Calculated properties

We ran r2SCAN on fluorine substituting for oxygen in amorphous indium zinc oxide with In:Zn = 1:2 (site-averaged) (remark: a learned potential made the glass; not checked against measurements; some of the neutral vacancies are shallow in r2SCAN, and may ionise in a larger cell) and found that its Fermi level, counted upwards from the conduction band minimum, at which the ion takes two electrons and parts into a neutral O vacancy and a distant ion (charge +1) is 0.87 eV.
When a Ti atom (in C4H13N2OTi; bonded to O and 2 N, and to 2 O of the surface) of the adsorbed product of the step O-Ti(NMe2)3* + H2O → O-Ti(NMe2)2(OH)* + HNMe2 (earlier: Ti(NMe2)4 binds at O-H and loses NMe2 as HNMe2) on hydroxyl-terminated hexagonal La2O3(0001) with a surface OH density of 10.0 nm⁻² (adsorbate coverage of 0.83 per nm²) is calculated with PBEsol ΔSCF on r2SCAN+rVV10 geometries (remark: its lab check passed, but had no case like this; one of several forms of this termination; the surface is metastable, as it has a lower form; its calibration, in a metal, may not carry over; the product may have lower forms; a little less sure, as it converged slowly; less sure for a transition metal in a compound), the BE(Ti 2p3/2) relative to E_vac of the surface prior to adsorption (single-line experimental calibration) is 459.57 eV.
When a Ga vacancy near the interface of pseudomorphic Al0.25Ga0.75N on GaN(0001) (1.6 Å into the Al0.25Ga0.75N from interface 1, the Ga face, (0001), of GaN against Al0.25Ga0.75N, at a site bonded to 4 N) is calculated with TASK (remark: one site in one model; a metastable level in HSE06; the defect moves or rebonds away from this site; the same calculation in HSE06 missed its lab check), the E(+3/+2) − E_V, with E_V of GaN is 0.47 eV.
We ran ωB97M-V//ωB97X-D3(BJ) (ωB97X-V for some structures) on WCl6 + CH3SH → W(CH3S)Cl5 + HCl (gas-phase protonolysis) (remark: this method missed its lab check on activation energies) and found that its enthalpy barrier at 298 K with respect to the free reactants on the singlet potential energy surface is 80.5 kJ/mol.
We ran PBE0-D3(BJ) on r2SCAN+rVV10 geometries on the reaction Si-C + H2S → Si-SH + H-C of one molecule with one Si-C bond in non-crystalline SiC hydrogenated to 42 at.% H (cell formula Si40C44H60) (one 1.89 Å Si–C bond selected for low product energy, attacked Si with 4 C neighbours, leaving C with 1 H and 3 Si neighbours at 84°, 113° and 116° to the bond) (remark: the same calculation in r2SCAN+rVV10 missed its lab check on reaction energies; the glass is a bond-switching model) and found that its energy of the product minus that of the free molecule plus the empty glass is -1.21 eV.
We ran harmonic transition-state theory on rev-vdW-DF2 on the reaction Hacac* → acac* + H* on Al/Cu-terminated η2-CuAl(001) (axes b < c < a) (Hacac: acetylacetone (enol), acac: acetylacetonate) (remark: this method missed its lab check on barriers; the surface itself rearranges) and found that its base-10 logarithm of the forward reaction rate constant in s⁻¹ at 200 °C is 6.4, its base-10 logarithm of the forward reaction rate constant in s⁻¹ at 300 °C is 7.6, its base-10 logarithm of the forward reaction rate constant in s⁻¹ at 400 °C is 8.4, its log10(k_rev/s⁻¹) at 300 °C, per site at unit coverages is 2.9 and its log₁₀ of the surface reaction probability per collision from the gas phase at 300 °C is 0.0.
We ran r2SCAN on PBEsol geometries on Sc randomly substituted for Al in ScAl (space group Pm-3m) (12% Al-site defects, equivalent to 6.1 in every 100 lattice sites, spins initialized ferromagnetically) (remark: this functional tends to overestimate metals' moments; relaxed without spin) and found that its Fermi-level DOS per atom is 0.56 states/(eV atom).
We ran binary-encounter-Bethe (BEB) theory on G0W0 levels//ωB97X-D3(BJ) on gaseous Ni(vtms)(CO)3 (name: tricarbonyl(vinyltrimethylsilane)nickel) (remark: not checked against measurements) and found that its total electron-impact ionization cross section at 50 eV is 28.1 Å², its total electron-impact ionization cross section at 70 eV is 30.5 Å², its total electron-impact ionization cross section at 100 eV is 30.5 Å², its total electron-impact ionization cross section at 200 eV is 25.6 Å², its total electron-impact ionization cross section at 500 eV is 15.9 Å² and its total electron-impact ionization cross section at 1000 eV is 9.86 Å².
When Sb dissolved in Ta (elemental tantalum) (space group Im-3m) is calculated with r2SCAN (remark: this method missed its lab check on differences between solutes), the Q_vac (equilibrium, from the most stable site) is 3.72 eV.
When an adatom of Zn on free-standing monolayer 2H-WSe2 is calculated with dielectric-dependent range-separated hybrid r2SCAN (remark: a charge is only barely stable; such values missed their lab check), the donor level (+/0) above E_v is 0.05 eV, the donor ionization energy (+/0) is 2.53 eV and the (+1/0) charge transition level relative to the vacuum level is -5.72 eV.
When vacancy-mediated Os diffusion in Ni3Si (trinickel silicide) (space group Pm-3m) (substitutional on the Ni site, paired with a Ni vacancy, chemical potentials limited by the elemental phases or spontaneous vacancy formation, competing compounds neglected) is calculated with r2SCAN (remark: this method missed its lab check; diffusion in real samples may be far faster), the E_a for diffusion, equilibrium c_v, Ni-rich is 2.86 eV and the E_a for diffusion, equilibrium c_v, Si-rich is 2.28 eV.
We ran r2SCAN with semicore states on an O atom (bonded to 2 Ga and 1 Zn at 1.84 to 1.94 Å) (the 2nd highest in coupling of 3 such) in amorphous oxide of Ga and Zn in the atomic ratio 2:1 (pristine structure from quench run 5) (remark: such values missed their lab check; a learned potential made the glass) and found that its ¹⁷O quadrupolar coupling constant C_Q is 4.69 MHz.
When In on Hf's site next to Lu on Hf's site in monoclinic HfO2 (space group P21/c) (charge -1, spin 1/2, about C1 symmetry, nucleus: In with 7 O at 2.11 to 2.38 Å, part of the defect, 2.28 Å from the atom with the most spin) is calculated with DD-PBE0 on HSE06 geometries (remark: this charge is never the stable one), the indium-115 quadrupole coupling constant eQV_zz/h is 106 MHz and the integrated spin magnetization in the atom's Voronoi volume is -0.004 electrons.
We ran r2SCAN on a Ga atom (neighbours O at 1.85, 1.87 and 1.91 Å; H at 1.55 Å; nearest metal Ga at 3.09 Å; 1.55 Å from the defect) at interstitial H (charge -1; as H on metal; nearest metals Ga at 1.6 Å, Ga at 2.5 Å, Zn at 2.7 Å, Ga at 2.8 Å and Zn at 3.0 Å) in amorphous oxide of Ga and Zn in the atomic ratio 1:1 (remark: such values missed their lab check; a learned potential made the glass; usually not the lowest form at this charge; includes a lasting rearrangement of the glass) and found that its quadrupole interaction constant C_Q of the ⁷¹Ga nucleus is -23.2 MHz and its asymmetry η_Q of the quadrupole coupling tensor is 0.28.
We ran r2SCAN on Si on C's site next to a vacancy of C in 4H-SiC (space group P63mc) (on the quasi-cubic site of C and the quasi-cubic site of C, net spin 1 μB at charge -1 and 0 μB at charge -2) (remark: the same atoms are lower as another defect; it has rearranged away from the named sites; this method missed its lab check) and found that its double acceptor level (-/2-) above E_v is 2.42 eV and its double acceptor level (-/2-) below E_c is 0.18 eV.
When gaseous Mo(O)EtCl (name: chloro(ethyl)oxomolybdenum) is calculated with binary-encounter-Bethe (BEB) theory on G0W0 levels//ωB97X-D3(BJ) (remark: not checked against measurements; a ground state's spin is unsure), the total electron-impact ionization cross section at 50 eV is 15.5 Å², the total electron-impact ionization cross section at 70 eV is 16.4 Å², the total electron-impact ionization cross section at 100 eV is 15.9 Å², the total electron-impact ionization cross section at 200 eV is 12.7 Å², the total electron-impact ionization cross section at 500 eV is 7.46 Å² and the total electron-impact ionization cross section at 1000 eV is 4.53 Å².
When a nearest-neighbor C_N–V_B pair in c-boron nitride (charge -1, spin 1/2, about Cs symmetry, nucleus: N with 4 B at 1.56 to 1.59 Å, 2.48 Å from the atom with the most spin, mean of 2 alike) is calculated with r2SCAN on HSE06 geometries (remark: in a test radical the isotropic part was over 25% off the all-electron value), the ¹⁴N isotropic hyperfine coupling constant is 6.27 MHz and the ¹⁴N dipolar HFCC A_dip (A∥ = A_iso + 2A_dip) is 2.11 MHz.
When an O atom (bonded to 1 In, 1 Ga and 1 Zn at 1.87 to 2.14 Å) in amorphous InGaZnO_x (In/Ga/Zn molar ratio 2/3/1) (pristine structure from quench run 8) is calculated with r2SCAN with semicore states (remark: such values missed their lab check; a learned potential made the glass), the ¹⁷O quadrupolar coupling constant C_Q is 3.23 MHz.
We ran HSE06 on an O vacancy near the interface of monoclinic HfO2(001) on amorphous SiO2 (5.9 Å into the monoclinic HfO2 from interface 2, total charge +1, reaction: H in the O vacancy → the vacancy + H on a nearby anion) (remark: one path at one site in one model; the end is hardly a minimum; the products have a lower arrangement; not checked against measurements) and found that its reverse energy barrier is 0.01 eV and its reaction energy ΔE_r (E_FS − E_IS) is 3.21 eV.
We ran HSE06 on r2SCAN geometries on an O atom (bonded to 2 In and 1 Zn; 2.83 Å from the defect) at an O vacancy (charge 0; the missing O was bonded to 3 In and 1 Zn; nearest metals In at 1.2 Å, In at 2.2 Å, In at 2.4 Å, Zn at 2.6 Å and In at 3.6 Å) in amorphous oxide of In and Zn in the atomic ratio 2:1 (remark: such values missed their lab check; a learned potential made the glass; it may ionize in a larger cell) and found that its ¹⁷O quadrupolar coupling constant C_Q is 4.31 MHz.
We ran r2SCAN on r2SCAN+rVV10 geometries on one triplet O2 molecule in Si-rich a-SiN:H with 13 at.% H (Si52N56H16 model) (guest in the most stable position of one cell, its centre 2.36 Å from the nearest atom of the empty glass, nearest guest–host pair O–H at 2.46 Å) (remark: not checked against measurements; the glass is a bond-switching model; the search can miss sites where the gas takes an electron or reacts) and found that its solution energy (relative to the free gas, negative if bound) is 0.00 eV.
When the HCO* → CO* + H* step on the (101) face of Al/Cu-terminated θ-CuAl2 is calculated with r2SCAN+rVV10//rev-vdW-DF2 (remark: the same calculation in rev-vdW-DF2 missed its lab check; the surface itself rearranges), the energy barrier for the surface reaction from the adsorbed initial state is 1.34 eV.
We ran r2SCAN on the point defect Sr_In in zinc-blende indium monophosphide (space group F-43m) (net charge -1 e) and found that its Sr–P distance to the 4 nearest P neighbors is 2.85 angstrom and its force constant k of the Sr–P stretch (4 nearest P atoms) is 5.0 eV/Å².
When the gas-phase dissociative ionization e⁻ + Cu(OH)(iPr-amd) → Cu(OH) + iPr-amd⁺ (rearranged) + 2 e⁻ (iPr-amd: N,N'-diisopropylacetamidinato) is calculated with r2SCAN-D4//ωB97X-D3(BJ) (remark: not checked against measurements), the 0 K thermochemical threshold energy is 8.77 eV.